Computed values

At the BLYP level, AgZnVS2O2 (space group C2) (remark: doubtful: it includes the strain energy of another functional's geometry) shows an energy relative to the composition-weighted average of AgZnVO4 and AgZnVS4 in their I-4 forms of -9.832 meV/atom.